DFT results

Formula & Space group & System & Theory & Average DOS within approximately ±0.4 eV of the Fermi level [states/eV per atom] \\
\hline
intermetallic NbPd14Au & P4/mmm, no. 123 & neutral vacant palladium site (Va(Pd)) (site 1 of 5), 32-atom cell & DFT-PBEsol & 1.117 \\
calcium ruthenium silicide (Ca2RuSi2) & C2/m, no. 12 & gallium-for-silicon substitution (Ga(Si)) (3-fold site), 1 in 12 & DFT-PBEsol & 0.544 \\